When ordered Si1.5Ge0.5C3 [Cm] (-1.5% biaxial strain in the (100) plane) is calculated with hybrid DFT (HSE06), the maximum first-shell C–neighbour separation r_max is 1.892 Å and the out-of-plane strain ε⊥ for the (100) orientation is 0.656 %.